Calculated properties

crystal, symmetry, theory, remark, result
Si2S3O, C2, PET-OMAD-S (machine-learned potential), without LO-TO splitting, highest Γ-point phonon frequency 942 1/cm
Mn2AsPSe8, P-1, r2SCAN+SOC, -, magnetization M 0.40 μ_B/atom